Computed values

| Compound | Symmetry | Method | Remark | Magnetic moment [Bohr magnetons per atom] |
|---|---|---|---|---|
| sodium zirconium sulfide Na2ZrS3 | C2/m, no. 12 | r2SCAN meta-GGA | - | 0.00 |
| Ag8In7RhTe8Se8 | C2 | r2SCAN+rVV10 | - | 0.00 |
| LiCu3S3 | R-3 | r2SCAN meta-GGA | - | 0.00 |
| uranium niobium oxide UNb2O7 | Cmcm, no. 63 | r2SCAN meta-GGA | the magnetic order is undecided | 0.20 |